{"formula": "Cd5OS4", "sg": "I-4m2", "case": "temperature: 900, bands: hse06, doping: 19", "xc": "Boltzmann transport at a constant relaxation time (r2SCAN's bands fitted to HSE06's, with spin-orbit coupling)", "S (n_e = 10¹⁹ cm⁻³, T = 900 K, constant τ) [μV/K]": -224, "transport effective mass at an electron density of 10¹⁹ cm⁻³ and 900 K [mₑ]": 0.22, "electron Fermi-surface complexity factor (carrier density 10¹⁹ cm⁻³, T = 900 K)": 0.8, "n-type PF_max (900 K, τ = 10 fs) [μW/(cm K²)]": 7.7, "best-axis power factor S²σ at optimal electron doping at 900 K for a relaxation time of 10 fs [μW/(cm K²)]": 7.8, "best-to-worst-axis S²σ ratio at 900 K, at the electron concentration that maximises the best-axis S²σ": 1.1}
{"formula": "In2PbK2O6", "sg": "C2/m", "case": "temperature: 900, bands: hse06, doping: 19", "xc": "Boltzmann transport at a constant relaxation time (r2SCAN's bands fitted to HSE06's, with spin-orbit coupling)", "S (n_e = 10¹⁹ cm⁻³, T = 900 K, constant τ) [μV/K]": -325, "transport effective mass at an electron density of 10¹⁹ cm⁻³ and 900 K [mₑ]": 0.44, "electron Fermi-surface complexity factor (carrier density 10¹⁹ cm⁻³, T = 900 K)": 0.9, "n-type PF_max (900 K, τ = 10 fs) [μW/(cm K²)]": 13.0, "best-axis power factor S²σ at optimal electron doping at 900 K for a relaxation time of 10 fs [μW/(cm K²)]": 16.0, "best-to-worst-axis S²σ ratio at 900 K, at the electron concentration that maximises the best-axis S²σ": 2.3}
{"formula": "VZn2BiO6", "sg": "P-1", "case": "temperature: 900, bands: hse06, doping: 19", "xc": "Boltzmann transport at a constant relaxation time (r2SCAN's bands fitted to HSE06's, with spin-orbit coupling)", "S (n_e = 10¹⁹ cm⁻³, T = 900 K, constant τ) [μV/K]": -612, "transport effective mass at an electron density of 10¹⁹ cm⁻³ and 900 K [mₑ]": 6.33, "electron Fermi-surface complexity factor (carrier density 10¹⁹ cm⁻³, T = 900 K)": 0.5, "n-type PF_max (900 K, τ = 10 fs) [μW/(cm K²)]": 19.3, "best-axis power factor S²σ at optimal electron doping at 900 K for a relaxation time of 10 fs [μW/(cm K²)]": 38.1, "best-to-worst-axis S²σ ratio at 900 K, at the electron concentration that maximises the best-axis S²σ": 4.5}